DFT results

Compound	Symmetry	Method	Density of electronic states g(E) within roughly 0.4 eV on either side of the Fermi level [states/eV per atom]
Co₅Se₈	I4̄m2, No. 119	PBEsol	0.669
HfTiNi₂Cu₂In₂	P4̄m2, No. 115	HSE06	0.327